According to r²SCAN+rVV10 shifted to the HSE06 gap, BaZnSn2F8 [P-1] has a refractive index at 589 nm in a direction 14° from the b axis of 1.74, an index of refraction at 589 nm along a principal axis tilted 25° from a of 1.77 and a principal index of refraction at λ = 589 nm with vibration direction 7° from c of 1.85.
At the r²SCAN+U shifted to the HSE06 gap level, V2O3 [P21/c] shows a principal index of refraction at λ = 589 nm with vibration direction 30° from c of 2.52, a b-axis refractive index at 589 nm of 2.64 and an index of refraction at 589 nm along a principal axis tilted 12° from a of 2.96.
At the r²SCAN shifted to the HSE06 gap level, CsKPbF₆ [#149] shows a n(E ⊥ c) at 589 nm of 1.43 and a nc(589 nm) of 1.42.
At the r²SCAN+rVV10 shifted to the HSE06 gap level, C₁₀H₈N₂O₆V₂Zn [#2] shows a refractive index at 589 nm in a direction 36° from the b axis of 1.81, a principal index of refraction at λ = 589 nm with vibration direction 33° from c of 2.06 and an index of refraction at 589 nm along a principal axis tilted 46° from a of 2.24.